First-principles data

Compound  System  Functional  Remark  Result
rearranged OH-terminated amorphous Ta2O5 after adsorption of 1.6 HCl/nm²  simulation cell with a 1.27 nm² cross-section parallel to the surface  r²SCAN+rVV10  one patch of a glass that a learned potential made; the starting surface has a lower form  Q_Bader (mean) of added Cl bound to 1 Ta -0.65 e; average Cl-Ta distance for added Cl with 1 bonded Ta neighbors 2.405 angstrom
clean Nb(110) surface after uptake of 1.1 S atoms/nm²  simulation cell with a 0.92 nm² cross-section parallel to the surface  r²SCAN+rVV10  -  Q_Bader (mean) of added S bound to 4 Nb -1.09 e; average S-Nb distance for added S with 4 bonded Nb neighbors 2.612 angstrom
hydroxylated bixbyite Y2O3(111), with 3.1 bridging OH per nm², after adsorbing 2.1 HCl per nm²  1.94 nm² cell  r²SCAN+rVV10  a rebuilt layer, which a real surface needn't reach  Q_Bader (mean) of added H bound to 1 O 0.56 e; average H-O distance for added H with 1 bonded O neighbors 0.961 angstrom
Si(111)-(2×2) with adatoms and rest atoms, originally bare, with an adsorbed HCl density of 0.7 nm⁻²  simulation cell with a 1.53 nm² cross-section parallel to the surface  r²SCAN+rVV10  a rebuilt layer, which a real surface needn't reach  Q_Bader (mean) of added H bound to 1 Si -0.66 e; average H-Si distance for added H with 1 bonded Si neighbors 1.494 angstrom
clean Ru(10-10) surface after uptake of 1.1 Br atoms/nm²  simulation cell with a 0.92 nm² cross-section parallel to the surface  r²SCAN+rVV10  r2SCAN+rVV10's magnetism here may be an artefact  Q_Bader (mean) of added Br bound to 2 Ru -0.39 e; average Br-Ru distance for added Br with 2 bonded Ru neighbors 2.528 angstrom
α-quartz SiO2(0001) with 9.7 F per nm², after replacing 2.8 O per nm² by 2 F each  simulation cell with a 1.44 nm² cross-section parallel to the surface  r²SCAN+rVV10  -  Q_Bader (mean) of added F bound to 1 Si -0.86 e; average F-Si distance for added F with 1 bonded Si neighbors 1.570 angstrom